Calculated properties

Ti4ZnIn3 [P4/mmm] by DFT-r2SCAN -> modulus of rigidity (G) 66 GPa, elastic modulus (E) 163 GPa
BiScS3 [Pnma] by r2SCAN+rVV10 -> modulus of rigidity (G) 24 GPa, elastic modulus (E) 61 GPa